Calculated properties

Ta28O33 (space group P4/mmm)
functional: DFT (r2SCAN)
surface energy weighted by Wulff facet area fractions: 0.60 J/m²
Wulff area ratio A$_{hkl}$/A$_{total}$ for the dominant form: 76 %
flatness of the Wulff polyhedron: 5.92
elongation of the equilibrium morphology: 1
sphericity of the equilibrium crystal shape: 0.56
formation energy of a 5 nm nanoparticle: -2.160 eV atom⁻¹

MgZr3N4 (space group Pm-3m), face: (3 1 1)
functional: DFT (r2SCAN)
surface energy weighted by Wulff facet area fractions: 1.51 J/m²
Wulff area ratio A$_{hkl}$/A$_{total}$ for the dominant form: 100 %
flatness of the Wulff polyhedron: 1
elongation of the equilibrium morphology: 1
sphericity of the equilibrium crystal shape: 0.81
formation energy of a 5 nm nanoparticle: -1.649 eV atom⁻¹

CsSr2LaRu8As8 (space group P4/mmm)
functional: DFT (r2SCAN)
surface energy weighted by Wulff facet area fractions: 0.68 J/m²
Wulff area ratio A$_{hkl}$/A$_{total}$ for the dominant form: 62 %
flatness of the Wulff polyhedron: 3.74
elongation of the equilibrium morphology: 1
sphericity of the equilibrium crystal shape: 0.71
formation energy of a 5 nm nanoparticle: -0.573 eV atom⁻¹

orthorhombic Mg$_{26}$O$_{25}$ (space group Pmmm)
functional: DFT (r2SCAN)
surface energy weighted by Wulff facet area fractions: 0.21 J/m²
Wulff area ratio A$_{hkl}$/A$_{total}$ for the dominant form: 86 %
flatness of the Wulff polyhedron: 12.67
elongation of the equilibrium morphology: 1
sphericity of the equilibrium crystal shape: 0.38

monoclinic KS$_4$ (space group C2)
functional: r²SCAN+rVV10
surface energy weighted by Wulff facet area fractions: 0.17 J/m²
Wulff area ratio A$_{hkl}$/A$_{total}$ for the dominant form: 36 %
flatness of the Wulff polyhedron: 1.15
formation energy of a 5 nm nanoparticle: -0.435 eV atom⁻¹

rhombohedral Nb$_6$Ni$_{16}$Ge$_3$As$_4$ (space group R$\bar{3}$m)
functional: DFT (r2SCAN)
remark: with most of the surface rearranged
surface energy weighted by Wulff facet area fractions: 1.84 J/m²
Wulff area ratio A$_{hkl}$/A$_{total}$ for the dominant form: 38 %
flatness of the Wulff polyhedron: 1.01
elongation of the equilibrium morphology: 1
sphericity of the equilibrium crystal shape: 0.96
formation energy of a 5 nm nanoparticle: -0.187 eV atom⁻¹

Ti7In2SnB6N2 (space group P3m1)
functional: DFT (r2SCAN)
surface energy weighted by Wulff facet area fractions: 1.13 J/m²
Wulff area ratio A$_{hkl}$/A$_{total}$ for the dominant form: 64 %
flatness of the Wulff polyhedron: 3.68
elongation of the equilibrium morphology: 1
sphericity of the equilibrium crystal shape: 0.70
formation energy of a 5 nm nanoparticle: -0.913 eV atom⁻¹

tetragonal CaYSc$_2$SiAs (space group P4/nmm)
functional: DFT (r2SCAN)
surface energy weighted by Wulff facet area fractions: 0.85 J/m²
Wulff area ratio A$_{hkl}$/A$_{total}$ for the dominant form: 43 %
flatness of the Wulff polyhedron: 1.79
elongation of the equilibrium morphology: 1
sphericity of the equilibrium crystal shape: 0.86
formation energy of a 5 nm nanoparticle: -0.764 eV atom⁻¹